Simulation summary

With HSE06-D3(BJ)//r2SCAN+rVV10, we obtain for the etch step (*O)SiF3 + HF(g) + H2O(g) → *OH + H2O(g) + SiF4(g) (HF breaking the last Si-O back bond, with H2O as the proton's relay; once the site has reacted with 2 HF) on amorphous SiO$_2$ with a free OH density of 1.4 nm⁻² (surface Si with pre-reaction bonds to F of 1.56, 1.57 and 1.58 Å and to O of 1.59 Å, of which the 1.59 Å one breaks, lateral cell area 1.45 nm²) (remark: r2SCAN+rVV10 missed its lab check on barriers; a higher saddle may lie on the way; a lower adsorbed state, with the proton already passed, may exist; one patch of a glass that a learned potential made; one site of one small amorphous model; the saddle covers only a later part of the step; the surface is metastable, as it has a lower form) an activation barrier (from the adsorbed state) of 1.09 eV and an overall barrier (largest rise from any state to a later one, desorption included) of 1.58 eV.
With rev-vdW-DF2//r2SCAN+rVV10, we obtain for the reaction Si-H* + B2H6 → Si-B2H5* + H2 on Si(110):H with one Si–H bond per top-layer atom (lateral cell area: 1.25 nm²) (remark: r2SCAN+rVV10 missed its lab check on barriers; a lower path may exist) an activation barrier (from the adsorbed state) of 1.68 eV and a transition-state energy (relative to the separated reactants) of 1.49 eV.